| Formula | Symmetry | Case | Method | Mean atomic volume [Å³ per atom] |
|---|---|---|---|---|
| Co2Pt7 | P-31m | - | MACE-MPA-0 (machine-learned potential) | 14.9 |
| monoclinic S4SiSr2 | P2_1/m | - | optB88-vdW | 24.6 |
| Y2SO6 | I-42m | - | GGA-PBEsol | 12.5 |
| TiV2W | Immm | - | r²SCAN | 14.8 |
| tetragonal FrHgLiTe2 | I-4m2 | - | r²SCAN | 35.2 |
| tetragonal Sr3Zn | P4/mmm | +2% biaxial strain in the (001) plane | r²SCAN | 42.7 |
| trigonal AsO6SbSr | P-31m | - | SevenNet-l3i5 (machine-learned potential) | 14.0 |
| rhombohedral Al5As4In2Sb3 | R3m | - | GGA-PBEsol | 27.0 |